{"formula": "the transition state in the aqueous cleavage of the Al-N bond of Al(OH)2(H2O)-NH2 (a cluster model of AlN) by OH⁻", "case": "3 further explicit waters, etchant at 1 mol/L, hydrolysis; at this point: Al-N breaks", "xc": "ωB97M-V/SMD//B3LYP-D4", "Wiberg bond order (WBO) of the aluminum–nitrogen bond to the leaving group": 0.15, "IAO charge on the central Al atom [e]": 1.46, "net atomic charge of the leaving N from IAO population analysis [e]": -0.83}